Simulation summary

crystal & case & functional & remark & excess energy over bulk rutile (space group P42/mnm) and isolated H$_2$O at 0 K [meV per cation] \\
\hline
free-standing (100)-cut membrane of rutile-structured TiO$_2$ (P42/mnm) comprising 6 cationic layers & 2×2 cell, with 1 H2O taken up on each face per 54 Å² cell & LDA on r²SCAN+rVV10 geometries & not checked against measurements; these methods wrongly put other TiO2 phases below rutile & 171.5 \\